r2SCAN meta-GGA gives SrCa3Au4 [P4/mmm] a permittivity at 633 nm (ε1) of -4.2 and a permittivity at 633 nm (ε2) of 4.0. r2SCAN+rVV10 gives KAg5Cl8 [P-1] a mean Bader basin volume (K) of 23.2 Å³, a mean Bader basin volume (Ag) of 18.0 Å³ and a mean Bader basin volume (Cl) of 26.7 Å³.